First-principles data

We ran r2SCAN on r2SCAN+rVV10 geometries on 2H-WS2 (P63/mmc) with F on 2.08% of the S sites (7.7×10²⁰ cm⁻³) (bulk layered crystal, periodic array of neutral dopants, at the undoped r2SCAN+rVV10 lattice, site symmetry m, no spin-orbit coupling) (remark: not checked against measurements; another form is close in energy, and other methods may prefer it) and found that its F contribution to the conduction band minimum is 0.8 % and its Ec(minority spin) − Ec(majority spin) is -0.010 eV.